{"compound": "Mo1 S5 Se1 W2", "system": "freestanding sheet", "method": "GGA-PBEsol", "remark": "doubtful", "electron affinity [eV]": 4.2}
{"compound": "ordered Sc₀.₆Al₀.₄N(010) slab", "space_group": "Immm, orthorhombic", "system": "4.4 Å thick film", "method": "WC", "electron affinity [eV]": 2.6}
{"compound": "O5 Ta1 V1(100) slab", "space_group": "Pmn2₁, orthorhombic", "system": "5.6 Å thick film", "method": "GGA-PBE", "electron affinity [eV]": 4.8}
{"compound": "Cd1 Pb3 Te4(100) slab", "space_group": "C2/m, monoclinic", "system": "21.9 Å thick film", "method": "GGA-PBE", "electron affinity [eV]": 3.5}
{"compound": "N5 Sc4 Y1(100) slab", "space_group": "C2/m, monoclinic", "system": "18.8 Å thick film", "method": "LDA", "electron affinity [eV]": 3.6}
{"compound": "O2 Si1", "system": "(110) slab, ≈11 Å thick, O → S substitution at the outermost O sites", "method": "r²SCAN", "electron affinity [eV]": 3.9}
{"compound": "O4 Sn1 V1(100) slab", "space_group": "Cmmm, orthorhombic", "system": "6.5 Å thick film", "method": "GGA-PBEsol", "electron affinity [eV]": 6.2}
{"compound": "Cl1 Mg2 P1(112̄0) slab", "space_group": "P6̄m2, hexagonal", "system": "9.0 Å thick film", "method": "PBE0@PBE", "electron affinity [eV]": 2.6}